r²SCAN gives WLaSr2O6 (space group C2/m) (-1% biaxial strain in the (001) plane) a lattice constant a of 10.03 Å, a lattice constant b of 5.885 Å, a lattice constant c of 6.046 Å, a density of 6.620 g/cm³, a mean distance to the nearest neighbour of 2.127 Å and a shortest distance from W to its first shell of neighbours of 1.969 Å.

r2SCAN+rVV10 gives SnHfFeLiO6 (space group R3) (remark: not the ground state) an energy of formation of -2.4 eV/atom.

HSE gives MgZnV2O6 (space group Amm2) (spins up-up-down) (remark: doubtful: the k-mesh, or the interpolation on it, may be too coarse) an energy relative to the parallel start of -0.607 meV per V atom.

HSEsol gives VCr2CdO6 (space group R3) (+3% uniaxial strain along [11-20]) a calculated band gap of 2.3 eV.